Calculated properties

Pd2AgZn6 (space group P-62m), (10-10) surface, 19.2 Å film; r2SCAN; surface formation energy: 1.24 J/m^2
ordered Ga0.2Al0.8P0.8As0.2 (100) surface (space group Imm2), thickness t = 5.8 Å; HSE06; surface formation energy: 0.98 J/m^2
ScMnPt2 (100) surface (space group I4/mmm), thickness t = 4.1 Å; r2SCAN+rVV10 (remark: doubtful: it includes the strain energy of another functional's geometry); surface formation energy: 1.85 J/m^2
LuBiO4 (010) surface (space group C2/c), thickness t = 10.9 Å; TM (remark: doubtful: it includes the strain energy of another functional's geometry); surface formation energy: 1.50 J/m^2
BaLaTe2 (space group R-3m), (10-10) surface, 6.7 Å film; r2SCAN; surface formation energy: 0.78 J/m^2
ordered Cs0.5Rb0.5BiS2 (100) surface (space group C2), thickness t = 7.8 Å; LDA (remark: doubtful: it includes the strain energy of another functional's geometry); surface formation energy: 0.20 J/m^2
BaGa3Al (100) surface (space group I4mm), thickness t = 6.8 Å; PBEsol; surface formation energy: 0.84 J/m^2
Cs2PoCl2Br4 (101) surface (space group I4/mmm), thickness t = 18.8 Å; SCAN+rVV10 (remark: doubtful: it includes the strain energy of another functional's geometry); surface formation energy: 0.12 J/m^2